Calculated properties

Crystal, System, Theory, Remark, Result
β-Si3N4(0001) with 6.0 NH2 and 6.0 NH per nm², "Si atom (bonded to 3 Cl and Si, and to N of the surface) of intact adsorbed Si2Cl6, coverage 0.67 per nm²", HSE06 ΔSCF on r²SCAN+rVV10 geometries, "its lab check passed, but had no case like this", Si 2p3/2 XPS peak position on a binding-energy scale zeroed at the adsorbate-free surface's vacuum level and calibrated with one measured line 106.71 eV; Si 2p3/2 binding energy shift relative to the substrate peak 2.03 eV
"Si0.5Ge0.5(100)-(2×1), with one H on each dimer atom", "surface Si atom (bonded to 2 Ge, and to 2 F of the adsorbate; level with the adsorbate-free surface's top heavy atom) beside reacted F2 (split into 2 × F (on Si)), coverage 0.82 per nm²", r²SCAN ΔSCF on r²SCAN+rVV10 geometries, one random arrangement of the alloy; other products may be lower, "Si 2p3/2 XPS peak position on a binding-energy scale zeroed at the adsorbate-free surface's vacuum level and calibrated with one measured line 106.19 eV; Si 2p3/2 binding energy shift relative to the substrate peak 2.23 eV; Si 2p3/2 CLS in the initial-state approximation, relative to the substrate peak 1.36 eV; final-state (screening) contribution to the Si 2p3/2 binding energy shift from the substrate line 0.87 eV"
amorphous Al2O3 with a surface OH density of 7.2 nm⁻², "Si atom (in C3H7Cl2Si; bonded to C and 2 Cl, and to O of the surface) of reacted Si(nPr)Cl3 (split into C3H7Cl2Si (on O) and Cl (with no bond to the surface)), coverage 0.90 per nm²", PBEsol ΔSCF on r²SCAN+rVV10 geometries, "its lab check passed, but had no case like this; one small patch, and a learned potential made the glass; the surface is metastable, as it has a lower form; other products may be lower", Si 2p3/2 XPS peak position on a binding-energy scale zeroed at the adsorbate-free surface's vacuum level and calibrated with one measured line 107.82 eV
bare Pnma-NiSi(010) (shortest cell edge along b), "surface Si atom (bonded to 4 Ni and Si, and to Si of the adsorbate; 0.1 Å above the adsorbate-free surface's top heavy atom) beside reacted SiBr4 (split into Br3Si (on Ni and Si) and Br (on Si)), coverage 0.89 per nm²", r²SCAN ΔSCF on r²SCAN+rVV10 geometries, "its lab check passed, but had no case like this; the thin slab distorts; the surface is metastable, as it has a lower form; other products may be lower", "binding energy Eb of the silicon 2p3/2 level with respect to the Fermi energy after calibration to one experimental line 99.27 eV; Si 2p3/2 binding energy shift relative to the substrate peak -0.30 eV; Si 2p3/2 CLS in the initial-state approximation, relative to the substrate peak -0.32 eV; final-state (screening) contribution to the Si 2p3/2 binding energy shift from the substrate line 0.02 eV"
"dried amorphous SiO2 surface with strained, exposed Si and a free OH density of 1.4 nm⁻²", "surface Si atom (bonded to 4 O, and to Cl of the adsorbate; 1.5 Å below the adsorbate-free surface's top heavy atom) beside intact adsorbed MoOCl4, coverage 0.69 per nm²", PBEsol ΔSCF on r²SCAN+rVV10 geometries, "its lab check passed, but had no case like this; one small patch, and a learned potential made the glass; the surface is metastable, as it has a lower form; at best metastable, as a reacted form is lower", Si 2p3/2 XPS peak position on a binding-energy scale zeroed at the adsorbate-free surface's vacuum level and calibrated with one measured line 109.40 eV; Si 2p3/2 binding energy shift relative to the substrate peak 0.82 eV
bare RuAl(110) surface, "Si atom (in C2H6Si; bonded to 2 C, and to 2 Ru of the surface) of reacted SiMe2Cl2 (split into C2H6Si (on Ru) and 2 × Cl (on Al and Ru)), coverage 1.00 per nm²", PBEsol ΔSCF on r²SCAN+rVV10 geometries, "its lab check passed, but had no case like this; other products may be lower", binding energy Eb of the silicon 2p3/2 level with respect to the Fermi energy after calibration to one experimental line 99.32 eV
Si(100)-(2×1):H with H–Si–Si–H dimers, "surface Si atom (bonded to H and 2 Si, and to C of the adsorbate; 0.1 Å above the adsorbate-free surface's top heavy atom; one of 2 alike) beside reacted C2H2 (inserted into a surface Si-Si bond), coverage 0.85 per nm²", HSE06 ΔSCF on r²SCAN+rVV10 geometries, other products may be lower, Si 2p3/2 XPS peak position on a binding-energy scale zeroed at the adsorbate-free surface's vacuum level and calibrated with one measured line 104.36 eV; Si 2p3/2 binding energy shift relative to the substrate peak 0.45 eV
adsorbate-free Ir (111) facet, "Si atom (bonded to 4 O) of intact adsorbed Si(OEt)4, coverage 0.98 per nm²", PBEsol ΔSCF on r²SCAN+rVV10 geometries, "its lab check passed, but had no case like this", binding energy Eb of the silicon 2p3/2 level with respect to the Fermi energy after calibration to one experimental line 102.29 eV